RPBE//rev-vdW-DF2 gives the reaction Ru(CH2CHCHCH2)(PhEt)* → Ru(CH2CHCHCH)(PhEt)* + H* on Ru(0001) precovered with 7.5 O per nm² (1.59 nm² cell, PhEt: ethylbenzene) (remark: the barrier may be far too high, as the path may not begin at the reactant's lowest pose) an energy of the transition state relative to the gas-phase reactant of 1.68 eV and an energy of the transition state less that on the clean surface, both relative to the gas of 1.83 eV.
RPBE//rev-vdW-DF2 gives the reaction RuCp2* → Ru(cyclo[CCHCHCHCH])(Cp)* + H* on Al-terminated RuAl(100) precovered with 6.2 CH3 per nm² (surface cell area 1.61 nm²) an energy of the transition state relative to the gas-phase reactant of 2.77 eV and an energy of the transition state less that on the clean surface, both relative to the gas of 1.31 eV.
r2SCAN+rVV10//rev-vdW-DF2 gives the reaction Ir(CH2CHCH2)(CO)3* → Ir(CH2CHCH)(CO)3* + H* on Ir(111) precovered with 5.6 CO per nm² (1.61 nm² cell) (remark: the same calculation in rev-vdW-DF2 missed its lab check on clean surfaces' barriers; the barrier may be far too high, as the path may not begin at the reactant's lowest pose) an energy of the transition state relative to the gas-phase reactant of -3.13 eV and an energy of the transition state less that on the clean surface, both relative to the gas of 0.85 eV.
rev-vdW-DF2 gives the reaction Rh(cod)(Cp)* → Rh(cyclo[CH2CH2CHCHCH2CHCHCH])(Cp)* + H* on Rh(211) precovered with 7.3 CO per nm² (1.78 nm² cell, cod: 1,5-cyclooctadiene) (remark: this method missed its lab check on clean surfaces' barriers; the barrier may be far too high, as the path may not begin at the reactant's lowest pose) an energy of the transition state relative to the gas-phase reactant of -1.17 eV and an energy of the transition state less that on the clean surface, both relative to the gas of 1.57 eV.
optB88-vdW//rev-vdW-DF2 gives the reaction Mo(PhEt)2* → Mo(PhEt)* + PhEt* on Mo(110) precovered with 4.6 O per nm² (1.75 nm² cell, PhEt: ethylbenzene) (remark: the same calculation in rev-vdW-DF2 missed its lab check on clean surfaces' barriers; the path may rise further; any barrier to entering the layer is left out; only an estimate, as no saddle converged) an energy of the transition state relative to the gas-phase reactant of -0.94 eV.
RPBE//rev-vdW-DF2 gives the reaction Ta(CH3)3Cl2* → Ta(CH3)2Cl2* + CH3* on Si-terminated TaSi2(10-12) precovered with 3.9 N(CH3)2 per nm² (1.53 nm² cell) (remark: the layer rearranges into a higher form than its reference, and a lower one may exist; getting through the layer probably has a higher barrier) an energy of the transition state relative to the gas-phase reactant of 5.11 eV.
RPBE//rev-vdW-DF2 predicts that the step in which adsorbed Cu(dmap)2 gives adsorbed Cu(CH₃N(CH₃)CH₂CH(CH₂)O)(dmap) and adsorbed H on Al-terminated θ-CuAl₂(001) precovered by 2.7 CH₃CH(CH₂)CH₃ per square nanometre (1.83 nm² cell, dmap: 1-dimethylamino-2-propoxide) (remark: the surface itself rearranges; the layer rearranges into a higher form than its reference, and a lower one may exist; the search may have missed a lower arrangement of the layer; any barrier to entering the layer is left out) has an energy of the transition state relative to the gas-phase reactant of 1.75 eV.
r2SCAN+rVV10//rev-vdW-DF2 gives Ti(CH₃CH(CH₃)O)4* → Ti(CH₃CH(CH₃)O)3* + CH₃CH(CH₃)O* on Si-terminated C54-TiSi₂(111) with 4.4 I nm⁻² preadsorbed (surface cell area 1.82 nm²) (remark: the same calculation in rev-vdW-DF2 missed its lab check on clean surfaces' barriers; the surface itself rearranges; the layer rearranges into a higher form than its reference, and a lower one may exist; any barrier to entering the layer is left out; only an estimate, as no saddle converged) an energy of the transition state relative to the gas-phase reactant of 0.06 eV.
r2SCAN+rVV10//rev-vdW-DF2 predicts that the reaction SiH3Cl* → SiH3* + Cl* on Ru/Si-terminated CsCl-type RuSi(110) precovered with 12.3 F per nm² (0.97 nm² cell) (remark: the same calculation in rev-vdW-DF2 missed its lab check on clean surfaces' barriers; the layer has a lower arrangement that the search missed; the barrier may be far too high, as the path may not begin at the reactant's lowest pose; the surface itself rearranges; counts from the reactant's rearranged layer; the top may be too high, as its layer is in a higher form than the reactant's; may include a further rebuilding of the surface; only an estimate, as no saddle converged) has an energy of the transition state relative to the gas-phase reactant of 1.01 eV.
optB88-vdW//rev-vdW-DF2 predicts that SiH₃Cl* → SiH₃* + Cl* on the Si-terminated tetragonal MoSi₂(112) surface with 9.7 CO/nm² preadsorbed (surface cell area 1.24 nm²) (remark: the same calculation in rev-vdW-DF2 missed its lab check on clean surfaces' barriers; the layer has a lower arrangement that the search missed; the surface itself rearranges; counts from the reactant's rearranged layer; the top may be too high, as its layer is in a higher form than the reactant's; may include a further rebuilding of the surface; only an estimate, as no saddle converged) has an energy of the transition state relative to the gas-phase reactant of 1.64 eV.
optB88-vdW//rev-vdW-DF2 predicts that the reaction H2O* → OH* + H* on Si-terminated tetragonal WSi2(112) precovered with 14.5 O per nm² (1.24 nm² cell) (remark: the same calculation in rev-vdW-DF2 missed its lab check on clean surfaces' barriers; the layer has a lower arrangement that the search missed; the surface itself rearranges; the layer rearranges into a higher form than its reference, and a lower one may exist; may include a further rebuilding of the surface; any barrier to entering the layer is left out; only an estimate, as no saddle converged) has an energy of the transition state relative to the gas-phase reactant of 0.28 eV.
optB88-vdW//rev-vdW-DF2 gives the dissociation of adsorbed SiH₂Cl₂ into adsorbed SiH₂Cl and Cl on CH₂CHCH₂-precovered Co/Si-terminated CoSi(100) (3.4 CH₂CHCH₂/nm²) (surface cell area 1.17 nm²) (remark: the same calculation in rev-vdW-DF2 missed its lab check on clean surfaces' barriers; the saddle has no imaginary mode on a rigid slab; the layer rearranges into a higher form than its reference, and a lower one may exist) an energy of the transition state relative to the gas-phase reactant of -0.62 eV and an energy of the transition state less that on the clean surface, both relative to the gas of 0.58 eV.
rev-vdW-DF2 predicts that NiCl₂* dissociation into NiCl* and Cl* on Si-terminated NiSi₂(111) with 6.1 preadsorbed I atoms per nm² (surface cell area 1.15 nm²) (remark: this method missed its lab check on clean surfaces' barriers; any barrier to entering the layer is left out; further bonds break past the saddle) has an energy of the transition state relative to the gas-phase reactant of -2.86 eV.
r2SCAN+rVV10//rev-vdW-DF2 predicts that the reaction Al(CH3CH(CH2)CH3)3* → Al(CH3CH(CH2)CH3)2* + CH3CH(CH2)CH3* on Al/Ni-terminated NiAl(110) precovered with 2.4 Me-amd per nm² (1.64 nm² cell, Me-amd: N,N'-dimethylacetamidinate) (remark: the same calculation in rev-vdW-DF2 missed its lab check on clean surfaces' barriers; the layer rearranges into a higher form than its reference, and a lower one may exist; any barrier to entering the layer is left out) has an energy of the transition state relative to the gas-phase reactant of -0.45 eV.
optB88-vdW//rev-vdW-DF2 predicts that AlH(CH₃)₂* decomposition to Al(CH₃)₂* + H* over Al/Ir-terminated IrAl(110) with 15.6 atoms/nm² of predeposited iridium (surface cell area 1.02 nm²) (remark: the same calculation in rev-vdW-DF2 missed its lab check on clean surfaces' barriers) has an energy of the transition state relative to the gas-phase reactant of -2.86 eV.
RPBE//rev-vdW-DF2 predicts that the reaction Si₂H₆* → SiH₃SiH₂* + H* on Ni/Si-terminated NiSi(111) with 1.9 dmap (1-dimethylamino-2-propoxide) per nm² preadsorbed (1.54 nm² cell, dmap: 1-dimethylamino-2-propoxide) (remark: the layer has a lower arrangement that the search missed; the surface itself rearranges) has an energy of the transition state relative to the gas-phase reactant of 0.50 eV.
r2SCAN+rVV10//rev-vdW-DF2 gives TaBr₅* dissociation to TaBr₄* + Br* on the (110) face of Al-terminated Al₃Ta carrying 3.6 CH₃CH(CH₂)CH₃ per nm² (surface cell area 1.4 nm²) (remark: the same calculation in rev-vdW-DF2 missed its lab check on clean surfaces' barriers; the layer rearranges into a higher form than its reference, and a lower one may exist; any barrier to entering the layer is left out) an energy of the transition state relative to the gas-phase reactant of -0.10 eV.
rev-vdW-DF2 predicts that the reaction SiCl4* → SiCl3* + Cl* on Si-terminated PtSi(011) (axes b < a < c) precovered with 5.7 Cl per nm² (surface cell area 1.58 nm²) (remark: this method missed its lab check on clean surfaces' barriers; the barrier may be too high, as the path starts above the reactants' lowest state; the saddle has no imaginary mode on a rigid slab; the layer rearranges into a higher form than its reference, and a lower one may exist) has an energy of the transition state relative to the gas-phase reactant of 1.83 eV and an energy of the transition state less that on the clean surface, both relative to the gas of 1.69 eV.
rev-vdW-DF2 gives the decomposition of RhF₆* to RhF₅* + F* on the Al/Rh termination of RhAl(110) in the presence of preadsorbed aluminum (15.8 atoms/nm²) (surface cell area 1.01 nm²) (remark: this method missed its lab check on clean surfaces' barriers; the surface itself rearranges; only an estimate, as no saddle converged; a reactant or product has no intact minimum) an energy of the transition state relative to the gas-phase reactant of -9.36 eV.
RPBE//rev-vdW-DF2 gives the reaction Al(iPr-amd)I2* → AlI2* + iPr-amd* on Al-terminated Ni2Al3(10-11) (iPr-amd: N,N'-diisopropylacetamidinate) (remark: the barrier may be far too high, as the path may not begin at the reactant's lowest pose; only an estimate, as no saddle converged) an energy of the transition state relative to the gas-phase reactant of 1.04 eV.
RPBE//rev-vdW-DF2 gives the reaction SiH2I2* → SiHI2* + H* on Ni-terminated δ-Ni2Si(100) (axes b < a < c) precovered with 22.9 Ni per nm² (1.05 nm² cell) (remark: the saddle is mainly another motion than the bond's breaking; further bonds break past the saddle) an energy of the transition state relative to the gas-phase reactant of -0.16 eV.
optB88-vdW//rev-vdW-DF2 predicts that Co(CH₂CHCH₂)(CO)₃* → Co(CH₂CHCH₂)(CO)₂* + CO* on Si-terminated CoSi₂(111) with 5.4 CH₃ nm⁻² preadsorbed (surface cell area 1.49 nm²) (remark: the same calculation in rev-vdW-DF2 missed its lab check on clean surfaces' barriers; the surface itself rearranges; any barrier to entering the layer is left out; only an estimate, as no saddle converged) has an energy of the transition state relative to the gas-phase reactant of -0.73 eV.